Calculated properties

KY(TeO3)2 (Pnma) was studied in RPBE, where its ΔEf equals -1.76 eV atom⁻¹.
Within HSE06, cesium tetrachloromercurate (Pnma) is found to have a calculated minimum direct energy gap of 4.43 eV.